Task: estimate the HSE06 hybrid DFT result for PbSn4Te5 in No. 166.
Answer: calculated band gap 0.41 eV

Task: estimate the DFT (PBEsol) result for La6P2Se3S in No. 5.
Answer: E_f -1.96 eV atom⁻¹

Task: estimate the optB88-vdW result for HfSeTe in No. 156 (+3.6% [11-20] uniaxial strain).
Answer: density of states within about 0.2 eV of the Fermi energy 0.182 states/eV per atom

Task: estimate the DFT-LDA result for Mg2V2IBr7 in No. 8 (remark: not the ground state; doubtful: it includes the strain energy of another functional's geometry).
Answer: E_f -1.35 eV atom⁻¹

Task: estimate the r2SCAN meta-GGA result for Ta2WTi in No. 225 (using the Ta2WCu cell parameters).
Answer: min. optical phonon freq. at Γ (imag. as negative) 135.8 cm^-1

Q: What does DFT (PBEsol) give for Mg2CdZn2O5 in No. 166?
A: The θD from the mean sound velocity is 540.5 K.

Q: What does BLYP give for SrIr2O6 in No. 162 (remark: doubtful: it includes the strain energy of another functional's geometry)?
A: The E_f is -1.37 eV atom⁻¹.

Q: What does SevenNet-0 (machine-learned potential) give for TaVW2 in No. 10?
A: The E_f is -0.16 eV atom⁻¹.

Q: What does MS-PBEl give for Lu2BiTe in No. 166?
A: The volume is 28.0 Å³/atom.

Q: What does r2SCAN+rVV10 give for WNi3 in I4/mmm?
A: The volume is 11.5 Å³/atom.

Task: estimate the r2SCAN meta-GGA result for TaW3V4Ge4 in No. 107.
Answer: density of states within about 0.4 eV of the Fermi energy 0.636 states/eV per atom and max. Γ phonon freq. (computed cell) 337.1 cm^-1

Task: estimate the DFT (PBEsol) result for HgGa4As4Se in No. 160 (remark: doubtful: the gap is so narrow that the bands may be crossed or inverted).
Answer: calculated direct gap Eg,dir 0.051 eV

Task: estimate the PBEsol+SOC result for SnSi3Ge4 in No. 156 (remark: doubtful: it includes the strain energy of another functional's geometry).
Answer: E_f 0.08 eV atom⁻¹

Task: estimate the r2SCAN meta-GGA result for MgAgCu2 in No. 139.
Answer: calculated band gap 0.00 eV

Task: estimate the DFT (PBEsol) result for MgCd4Hg3Te8 in No. 156.
Answer: stiffness matrix element C44 10.78 GPa, Poisson's ratio νH in the Hill approximation 0.355, speed of sound (longitudinal, polycrystalline) 3.014 km/s, polycrystalline transverse sound velocity 1.430 km/s and θD from the mean sound velocity 147.5 K

Task: estimate the DFT (PBEsol) result for BiCuSeO in No. 129 (-1.5% equibiaxial strain in (001)).
Answer: unit-cell parameter a 3.837 Å, length of lattice vector c 9.056 Å, ρ 9.152 g/cm^3, mean nearest-neighbour (NN) spacing 2.395 Å, minimum first-shell distance around O 2.310 Å and largest O–ligand distance in the first coordination shell 2.310 Å
In the lab, unstrained BiCuSeO (P4/nmm) shows a density of 8.9 g/cm³ (298 K, theoretical density from cell). In the lab, unstrained BiCuSeO (tetragonal layered, P4/nmm) shows a = 3.926, c = 8.925 Å (XRD refinement).